According to scalar-relativistic MP2, an isolated pair of neutral He and Tc atoms (lowest electronic state found, relative to the separate atoms) (remark: not checked against measurements) has an energy relative to the separated atoms at R = 2.2 Å of 0.587 eV, an energy relative to the separated atoms at R = 2.4 Å of 0.393 eV and an energy relative to the separated atoms at R = 2.6 Å of 0.258 eV. According to scalar-relativistic ωB97M-V, a free pair of neutral rubidium and iodine atoms (pair energy minus the sum of the isolated-atom energies, lowest state found) (remark: not checked against measurements) has an energy relative to the separated atoms at R = 1.3 Å of 87.39 eV, an energy relative to the separated atoms at R = 1.4 Å of 61.70 eV, an energy relative to the separated atoms at R = 1.5 Å of 43.91 eV, an energy relative to the separated atoms at R = 1.6 Å of 31.63 eV, an energy relative to the separated atoms at R = 1.8 Å of 16.31 eV and an energy relative to the separated atoms at R = 2 Å of 7.366 eV. According to scalar-relativistic CCSD(T), an isolated pair of neutral H and Rh atoms (lowest electronic state found, relative to the separate atoms) (remark: not checked against measurements) has an energy relative to the separated atoms at R = 0.05 Å of 8504.7 eV, an energy relative to the separated atoms at R = 0.07 Å of 5316.3 eV, an energy relative to the separated atoms at R = 0.1 Å of 3100.7 eV, an energy relative to the separated atoms at R = 0.125 Å of 2144.3 eV, an energy relative to the separated atoms at R = 0.15 Å of 1554.7 eV and an energy relative to the separated atoms at R = 0.2 Å of 910.6 eV. According to scalar-relativistic LDA, the Ca–Ca pair (neutral atoms, isolated) (pair energy minus the sum of the isolated-atom energies, lowest state found) (remark: not checked against measurements) has an energy relative to the separated atoms at R = 0.5 Å of 875.1 eV, an energy relative to the separated atoms at R = 0.6 Å of 529.3 eV, an energy relative to the separated atoms at R = 0.7 Å of 331.1 eV, an energy relative to the separated atoms at R = 0.8 Å of 204.1 eV, an energy relative to the separated atoms at R = 0.9 Å of 128.9 eV and an energy relative to the separated atoms at R = 1 Å of 87.66 eV. At the scalar-relativistic MP2 level, a free pair of neutral iron and germanium atoms (pair energy minus the sum of the isolated-atom energies, lowest state found) (remark: not checked against measurements) shows an energy relative to the separated atoms at R = 0.25 Å of 8749.5 eV, an energy relative to the separated atoms at R = 0.3 Å of 5693.1 eV, an energy relative to the separated atoms at R = 0.35 Å of 3916.3 eV, an energy relative to the separated atoms at R = 0.7 Å of 428.4 eV, an energy relative to the separated atoms at R = 0.8 Å of 261.2 eV and an energy relative to the separated atoms at R = 0.9 Å of 158.7 eV. According to scalar-relativistic PBE0, a free pair of neutral silicon and mercury atoms (pair energy minus the sum of the isolated-atom energies, lowest state found) (remark: not checked against measurements) has an energy relative to the separated atoms at R = 0.25 Å of 10421.7 eV, an energy relative to the separated atoms at R = 0.3 Å of 6683.5 eV, an energy relative to the separated atoms at R = 0.35 Å of 4502.9 eV, an energy relative to the separated atoms at R = 0.4 Å of 3140.0 eV, an energy relative to the separated atoms at R = 0.45 Å of 2235.1 eV and an energy relative to the separated atoms at R = 0.5 Å of 1620.7 eV. At the scalar-relativistic CCSD(T) level, a free pair of neutral fluorine and yttrium atoms (pair energy minus the sum of the isolated-atom energies, lowest state found) (remark: not checked against measurements) shows an energy relative to the separated atoms at R = 0.15 Å of 11526.8 eV, an energy relative to the separated atoms at R = 0.2 Å of 6777.9 eV, an energy relative to the separated atoms at R = 0.25 Å of 4281.6 eV, an energy relative to the separated atoms at R = 0.3 Å of 2807.7 eV, an energy relative to the separated atoms at R = 0.35 Å of 1909.9 eV and an energy relative to the separated atoms at R = 0.4 Å of 1346.7 eV. According to scalar-relativistic r²SCAN, an isolated pair of neutral Ne and P atoms (lowest electronic state found, relative to the separate atoms) (remark: not checked against measurements) has an energy relative to the separated atoms at R = 0.1 Å of 11157.3 eV, an energy relative to the separated atoms at R = 0.125 Å of 7836.1 eV, an energy relative to the separated atoms at R = 0.15 Å of 5790.8 eV, an energy relative to the separated atoms at R = 0.2 Å of 3445.6 eV, an energy relative to the separated atoms at R = 0.25 Å of 2178.8 eV and an energy relative to the separated atoms at R = 0.3 Å of 1442.1 eV. According to scalar-relativistic CCSD(T), a free pair of neutral aluminum and yttrium atoms (pair energy minus the sum of the isolated-atom energies, lowest state found) (remark: not checked against measurements; less sure, as one determinant describes the pair poorly) has an energy relative to the separated atoms at R = 2.4 Å of -0.627 eV. According to scalar-relativistic ωB97M-V, a free pair of neutral neon and rubidium atoms (pair energy minus the sum of the isolated-atom energies, lowest state found) (remark: not checked against measurements) has an energy relative to the separated atoms at R = 1.8 Å of 3.805 eV, an energy relative to the separated atoms at R = 2 Å of 1.750 eV, an energy relative to the separated atoms at R = 2.2 Å of 0.799 eV, an energy relative to the separated atoms at R = 2.4 Å of 0.371 eV, an energy relative to the separated atoms at R = 2.6 Å of 0.182 eV and an energy relative to the separated atoms at R = 2.8 Å of 0.099 eV. At the scalar-relativistic LDA level, a free pair of neutral phosphorus and chlorine atoms (pair energy minus the sum of the isolated-atom energies, lowest state found) (remark: not checked against measurements) shows an energy relative to the separated atoms at R = 1.6 Å of -1.238 eV and an energy relative to the separated atoms at R = 1.8 Å of -3.825 eV. At the scalar-relativistic ωB97M-V level, a free pair of neutral iron and xenon atoms (pair energy minus the sum of the isolated-atom energies, lowest state found) (remark: not checked against measurements) shows an energy relative to the separated atoms at R = 1.3 Å of 47.50 eV, an energy relative to the separated atoms at R = 1.4 Å of 31.81 eV, an energy relative to the separated atoms at R = 1.5 Å of 21.52 eV, an energy relative to the separated atoms at R = 1.6 Å of 14.69 eV, an energy relative to the separated atoms at R = 1.8 Å of 7.073 eV and an energy relative to the separated atoms at R = 2 Å of 3.617 eV.